Simulation summary

## (0 1 0) monoclinic ErNi2B2 surface (C2/c), NSP calculation
DFT (r2SCAN) results
electron work function: 3.85 eV